LDA run on Li2BrI [I-42d] finished: bulk modulus B = 20 GPa
HSE run on TaHfScO₆ [No. 102], (1 0 0) slab, d_slab = 4.8 Å finished: specific surface energy = 1.2 J/m^2